Simulation summary

tetragonal Sr₂BeSi₂O₇ (space group P-42₁m) | r2SCAN | modulus of the beryllium nuclear quadrupole coupling e²Qq/h: 0.308 MHz | highest zero-field quadrupole resonance frequency of the Be nuclei: 0.154 MHz | main component V_zz of the EFG tensor at Si: 3.51 ×10²¹ V/m² | electric field gradient asymmetry η at the silicon nucleus: 0.48
trigonal LaNiPdGa (space group P-3m1) | r2SCAN | modulus of the nickel nuclear quadrupole coupling e²Qq/h: 25.9 MHz | highest zero-field quadrupole resonance frequency of the Ni nuclei: 12.9 MHz | main component V_zz of the EFG tensor at Pd: 6.85 ×10²¹ V/m² | electric field gradient asymmetry η at the palladium nucleus: 0.00 | modulus of the palladium nuclear quadrupole coupling e²Qq/h: 109 MHz | highest zero-field quadrupole resonance frequency of the Pd nuclei: 32.8 MHz
tetragonal Ca₈H₂As₄O (space group I4/mmm) | r2SCAN | modulus of the oxygen nuclear quadrupole coupling e²Qq/h: 2.74 MHz | highest zero-field quadrupole resonance frequency of the O nuclei: 0.821 MHz
rhombohedral Mg₂Co₃Si (space group R-3m) | r2SCAN | modulus of the cobalt nuclear quadrupole coupling e²Qq/h: 12.2 MHz | highest zero-field quadrupole resonance frequency of the Co nuclei: 2.56 MHz | main component V_zz of the EFG tensor at Si: -4.19 ×10²¹ V/m² | electric field gradient asymmetry η at the silicon nucleus: 0.00
trigonal MgHfCl₆ (space group P-31c) | r2SCAN+rVV10 | modulus of the hafnium nuclear quadrupole coupling e²Qq/h: 103 MHz | highest zero-field quadrupole resonance frequency of the Hf nuclei: 22.0 MHz | main component V_zz of the EFG tensor at Cl: -5.60 ×10²¹ V/m² | electric field gradient asymmetry η at the chlorine nucleus: 0.79 | modulus of the chlorine nuclear quadrupole coupling e²Qq/h: 11.1 MHz | highest zero-field quadrupole resonance frequency of the Cl nuclei: 6.09 MHz
monoclinic TiNbS₄ (space group P2/m) | r2SCAN+rVV10 | modulus of the niobium nuclear quadrupole coupling e²Qq/h: 44.5 MHz | highest zero-field quadrupole resonance frequency of the Nb nuclei: 7.40 MHz
Y2TiNbGe2 (space group P-4m2) | r2SCAN | modulus of the germanium nuclear quadrupole coupling e²Qq/h: 4.54 MHz | highest zero-field quadrupole resonance frequency of the Ge nuclei: 0.750 MHz
C14H30CoN2O16 (space group P-1) | r2SCAN+U+rVV10 | modulus of the cobalt nuclear quadrupole coupling e²Qq/h: 114 MHz | highest zero-field quadrupole resonance frequency of the Co nuclei: 23.8 MHz
monoclinic PdZr₂Te₄ (space group C2/m) | r2SCAN+rVV10 | modulus of the zirconium nuclear quadrupole coupling e²Qq/h: 14.6 MHz | highest zero-field quadrupole resonance frequency of the Zr nuclei: 4.37 MHz
orthorhombic NaIn(SeO₃)₂ (space group Pnma) | r2SCAN | modulus of the indium nuclear quadrupole coupling e²Qq/h: 50.9 MHz | highest zero-field quadrupole resonance frequency of the In nuclei: 8.24 MHz
tetragonal ScNb₂Ga₄ (space group I4/mmm) | r2SCAN | modulus of the niobium nuclear quadrupole coupling e²Qq/h: 73.7 MHz | highest zero-field quadrupole resonance frequency of the Nb nuclei: 12.3 MHz | main component V_zz of the EFG tensor at Ga: -9.43 ×10²¹ V/m² | electric field gradient asymmetry η at the gallium nucleus: 0.07 | modulus of the gallium nuclear quadrupole coupling e²Qq/h: 39.0 MHz | highest zero-field quadrupole resonance frequency of the Ga nuclei: 19.5 MHz
SrMg2Cu9 (space group P63/mmc) | r2SCAN | modulus of the magnesium nuclear quadrupole coupling e²Qq/h: 0.451 MHz | highest zero-field quadrupole resonance frequency of the Mg nuclei: 0.135 MHz